Simulation summary

r2SCAN predicts that Y₃O₄Br in Cmcm, no. 63 (at 600 K) has a lattice thermal conductivity along the a axis within a single 100 nm grain of 3.4 W m-1 K-1, a grain-interior phonon thermal conductivity parallel to b at 100 nm grain size of 1.7 W m-1 K-1 and a c-axis lattice thermal conductivity of a single 100 nm grain of 2.8 W m-1 K-1.

r2SCAN gives PdNaPS₄ in I4/mcm, no. 140 (at 300 K) a lattice thermal conductivity along the a axis within a single 100 nm grain of 0.52 W m-1 K-1, a grain-interior phonon thermal conductivity parallel to b at 100 nm grain size of 0.52 W m-1 K-1 and a c-axis lattice thermal conductivity of a single 100 nm grain of 3.5 W m-1 K-1.

r2SCAN gives Ca2ZrSi4O12 in P21/m (at 300 K) a lattice thermal conductivity along the a axis within a single 100 nm grain of 1.7 W m-1 K-1, a grain-interior phonon thermal conductivity parallel to b at 100 nm grain size of 1.7 W m-1 K-1 and a c-axis lattice thermal conductivity of a single 100 nm grain of 1.8 W m-1 K-1.

r2SCAN gives Na5AmO6 in C2/m (at 300 K) a lattice thermal conductivity along the a axis within a single 100 nm grain of 2.0 W m-1 K-1, a grain-interior phonon thermal conductivity parallel to b at 100 nm grain size of 2.0 W m-1 K-1 and a c-axis lattice thermal conductivity of a single 100 nm grain of 2.1 W m-1 K-1.

r2SCAN gives SrSiB₂O₆ in R3̄, no. 148 (at 600 K) a lattice thermal conductivity along the a axis within a single 100 nm grain of 6.0 W m-1 K-1, a grain-interior phonon thermal conductivity parallel to b at 100 nm grain size of 6.0 W m-1 K-1 and a c-axis lattice thermal conductivity of a single 100 nm grain of 2.1 W m-1 K-1.

r2SCAN gives MgBeO2 in Pna21 (at 300 K) a lattice thermal conductivity along the a axis within a single 100 nm grain of 13 W m-1 K-1, a grain-interior phonon thermal conductivity parallel to b at 100 nm grain size of 14 W m-1 K-1 and a c-axis lattice thermal conductivity of a single 100 nm grain of 15 W m-1 K-1.

r2SCAN gives CaSnIrO₆ (calcium tin iridium oxide) in P3̄1c, no. 163 (at 300 K) a lattice thermal conductivity along the a axis within a single 100 nm grain of 6.1 W m-1 K-1, a grain-interior phonon thermal conductivity parallel to b at 100 nm grain size of 6.1 W m-1 K-1 and a c-axis lattice thermal conductivity of a single 100 nm grain of 2.5 W m-1 K-1.

r2SCAN predicts that PbFCl-type barium hydride chloride (at 300 K) has a lattice thermal conductivity along the a axis within a single 100 nm grain of 3.1 W m-1 K-1, a grain-interior phonon thermal conductivity parallel to b at 100 nm grain size of 3.1 W m-1 K-1 and a c-axis lattice thermal conductivity of a single 100 nm grain of 1.9 W m-1 K-1.